{"compound": "calcite calcium carbonate", "experiment": "density 2.7 g/cm³ (298 K), cohesive energy 2849.3 kJ/mol (298 K, enthalpy of atomisation at 298.15 K)", "method": "r2SCAN+rVV10", "ρ_calc [g/cm³]": 2.75, "formation energy with respect to competing phases [meV per atom]": 10, "cohesive energy [eV/atom]": 6.15}